HSE06 predicts that Ag substituting for Al in NiAl2O4 in I41/amd (1 in 8) has a net spin magnetization integrated over the cell of 10 μ_B and a maximum site-projected spin moment of 1.743 μ_B. r2SCAN+rVV10 predicts that a Mn_Sn center in kesterite Cu2ZnSnSe4 in I-4, tetragonal (on 1 of 4 sublattice sites) (remark: doubtful: the moment doesn't fit the electron count, so bands are partly filled on this k-mesh) has a net spin magnetization integrated over the cell of 3.222 μ_B and a maximum site-projected spin moment of 4.131 μ_B. PBEsol gives a neutral Al vacancy (site 1 of 3) in InGa3Al3N7 in R3m (42-atom cell) (remark: doubtful: the moment doesn't fit the electron count, so bands are partly filled on this k-mesh) a net spin magnetization integrated over the cell of 2.84 μ_B and a maximum site-projected spin moment of 0.506 μ_B. r2SCAN+rVV10 gives a Ti_In center (site 1 of 3) in In7Te10 in R32, rhombohedral (on 1 of 14 sublattice sites) a net spin magnetization integrated over the cell of 1 μ_B and a maximum site-projected spin moment of 0.969 μ_B. r2SCAN+D3(BJ)-ATM gives a Lu_Sc center in ScCu2O4 in C2/c, monoclinic (on 1 of 4 sublattice sites) a net spin magnetization integrated over the cell of 3.994 μ_B. optB88-vdW gives an As_C center in CN in Pnnm, orthorhombic (on 1 of 16 sublattice sites) a net spin magnetization integrated over the cell of 0.999 μ_B and a maximum site-projected spin moment of 0.195 μ_B. PBEsol gives a V_Hg^0 center in HgMoO4 in C2/c, monoclinic (simulation box of 24 atoms) (remark: doubtful: the moment doesn't fit the electron count, so bands are partly filled on this k-mesh) a net spin magnetization integrated over the cell of 1.259 μ_B and a maximum site-projected spin moment of 0.451 μ_B. r2SCAN+rVV10 predicts that a neutral Na-on-Zr antisite in NaCuZr2F11 in P-1 (30-atom cell) has a net spin magnetization integrated over the cell of 3 μ_B and a maximum site-projected spin moment of 1.242 μ_B. GAM predicts that a Cr_Mg center in rocksalt MgO (on 1 of 27 sublattice sites) has a net spin magnetization integrated over the cell of 4.001 μ_B and a maximum site-projected spin moment of 3.716 μ_B. r²SCAN predicts that a Cu_Bi center (site 2 of 2) in rhombohedral BaBiO3 in R-3, rhombohedral (on 1 of 6 sublattice sites) (remark: doubtful: the moment doesn't fit the electron count, so bands are partly filled on this k-mesh) has a net spin magnetization integrated over the cell of 0.771 μ_B and a maximum site-projected spin moment of 0.606 μ_B. WC predicts that a Pb_S^0 center (site 1 of 5) in Pb8S5Se3 in Pm, monoclinic (simulation box of 32 atoms) (remark: doubtful: the moment doesn't fit the electron count, so bands are partly filled on this k-mesh) has a net spin magnetization integrated over the cell of 1.774 μ_B and a maximum site-projected spin moment of 0.601 μ_B. PBEsol predicts that a V_Ge^0 center in Co2GaGe in Fm-3m, cubic (simulation box of 32 atoms) (remark: doubtful) has a net spin magnetization integrated over the cell of 6.704 μ_B.